hybrid DFT (HSE06) gives Ba3In2O6 (No. 167) a ΔEf of -2.21 eV/atom.
DFT (r2SCAN) predicts that Pr2NiSn6(010) surface (No. 65) (no spin) has a surface energy of 0.85 J m-2.
Experiment gives MnPd (CuAuI type, P4/mmm) an ordered moment of 4.4 μB (for Mn, 298 K, neutron diffraction). DFT (r2SCAN) predicts that CuAu-I-type MnPd has a largest atomic magnetic moment of 4.12 μB, a saturation magnetization of 0.00 T, a modulus of the electron spin polarization P(EF) of 0.00 % and a magnetic energy difference ΔE = E_other − EFM (lowest-energy other order) of -162 meV per magnetic atom.
DFT (r2SCAN) predicts that Ti3Co4Ga(11-20) surface (No. 166) (remark: on (11−20), with the saddle 0.54 eV below the gas) has a r2SCAN activation energy for H2O dissociation from the gas phase of 0.00 eV.
DFT (r2SCAN) predicts that Mg2AuI5 (No. 12) has a ΔEf of -0.91 eV/atom.
DFT (r2SCAN) gives La3Bi5Sc7IrO24 (P1) a shear modulus μ of 73 GPa and an elastic modulus (E) of 190 GPa.
DFT-PBEsol predicts that In2Ti2O7 (No. 227) has a shear modulus μ of 55 GPa and an elastic modulus (E) of 152 GPa.
DFT (r2SCAN) predicts that RbLa15Ge6Te12 (P-31m) has a compression modulus of 24 GPa.
r²SCAN+rVV10 predicts that Ti5W2O16 (No. 12) has a net magnetization of 0.00 Bohr magnetons per atom.
HSE06, as a correction to r²SCAN+rVV10 gives TlYSe2(110) surface (No. 140) (remark: the crystal distorts in a learned potential) an ionization energy (HSE06) of 4.73 eV and a depth of the HSE06 conduction band edge below the vacuum level at the most stable surface of 3.56 eV.
hybrid DFT (HSE06) predicts that TaGaSi (No. 63) has a ΔEf of -0.39 eV/atom.
DFT-PBEsol gives Pd5AuSn2 (No. 123) a shear modulus μ of 54 GPa and an elastic modulus (E) of 147 GPa.
r²SCAN+rVV10 predicts that LiHgZn2AlS5 (No. 1) has a density of 4.27 g/cm³, an energy relative to competing phases of 22 meV per atom and an atomisation energy per atom of 3.48 eV/atom.
DFT (r2SCAN) predicts that Pb2SnO6 (No. 136) has a shear modulus μ of 64 GPa and an elastic modulus (E) of 169 GPa.
DFT (r2SCAN) gives Sr2GeO4 (No. 70) a ΔEf of -2.72 eV/atom.
r²SCAN+U predicts that LiGdMg2Mo6O16 (No. 156) has a net magnetization of 0.00 Bohr magnetons per atom.
hybrid DFT (HSE06) gives AlPaBr4Cl4 (I-4) a calculated E_gap of 3.49 eV.
DFT (r2SCAN) gives the (110) surface of TiTaN2 (P4/mmm) a work function of 2.85 eV.
r²SCAN+rVV10 gives Al3PSe3 (No. 25) a compression modulus of 52 GPa.
DFT (r2SCAN) predicts that Ta5ReSi2 (P-4m2) has a mean atomic volume of 16.0 Å^3/atom.
DFT (r2SCAN) predicts that Zr2Ge3Te (No. 63) has a net magnetization of 0.00 Bohr magnetons per atom.
DFT (r2SCAN) gives KMo2O4 (No. 15) a net magnetization of 0.00 Bohr magnetons per atom.
DFT (r2SCAN) gives Al35P36H3(10-10) surface (No. 156) a surface energy of 0.84 J m-2.
DFT (r2SCAN) gives EuB2O4 (No. 148) a compression modulus of 55 GPa.